First-principles data

We ran r²SCAN on Sc5Co4Ni [P4/mmm] (+1.6% uniaxial strain along [100]) and found that its net magnetic moment is 0.12 μB per atom.

We ran TASK on rhombohedral KSmSe2 [R-3m] and found that its net magnetic moment is 1.25 μB per atom.